Task: estimate the r²SCAN with spin–orbit coupling result for free carriers (electrons) in Sr3ZnSb2O9 (P-3m1, no. 164).
Answer: thermopower at 300 K for a doping level of 1e+18 cm⁻³ -312 uV/K, thermopower at 300 K for a doping level of 1e+19 cm⁻³ -135 uV/K and thermopower at 300 K for a doping level of 1e+20 cm⁻³ -36 uV/K

Task: estimate the r²SCAN with spin–orbit coupling result for Mg2AuGaSe4 (I-42m) (remark: The undoped crystal's own electrons and holes change the coefficient by 10 μV/K or more up to 10¹⁸ per cm³ at 900 K, and the second set's often at heavier doping and lower temperature too. Those values hang on the gap, and on giving electrons and holes the same relaxation time. r2SCAN usually makes a gap too narrow. HSE06 gives these bands a gap of 1.85 eV).
Answer: a-axis Seebeck coefficient αa (undoped, T = 900 K) -619 uV/K and Sc (undoped, 900 K) -665 uV/K

Q: What does r²SCAN+rVV10 give for Ag2HgSiTe3Se (Cm, no. 8)?
A: The calculated direct band gap with SOC is 0.42 eV.

Q: What does r²SCAN+U give for BaMo2O2(P2O7)2 (P21/c, no. 14)?
A: The one-dimensional rms displacement of Ba atoms at 0 K is 0.046 Å, the one-dimensional rms displacement of Mo atoms at 0 K is 0.034 Å, the one-dimensional rms displacement of P atoms at 0 K is 0.041 Å and the one-dimensional rms displacement of O atoms at 0 K is 0.062 Å.